Within r2SCAN, monoclinic Rb$_2$NaInI$_2$Cl$_2$ in P2/m (remark: doubtful: the cell and its end members may not have kept one structure) is found to have an energy of mixing ΔE$_{mix}$ (reference states: Rb$_2$NaInI$_4$ and Rb$_2$NaInCl$_4$, both in space group P2/m) of 40.36 meV per atom.

Within PET-MAD-S 1.6 (machine-learned potential), monoclinic Rb$_2$NaInICl$_3$ in Pm (remark: doubtful: the cell and its end members may not have kept one structure) is found to have an energy of mixing ΔE$_{mix}$ (reference states: Rb$_2$NaInI$_4$ and Rb$_2$NaInCl$_4$, both in space group P2/m) of 3.792 meV per atom.

Within HSE06, monoclinic Rb$_2$NaInI$_3$Cl in Pm (remark: doubtful: the cell and its end members may not have kept one structure) is found to have an energy of mixing ΔE$_{mix}$ (reference states: Rb$_2$NaInI$_4$ and Rb$_2$NaInCl$_4$, both in space group P2/m) of 18.09 meV per atom.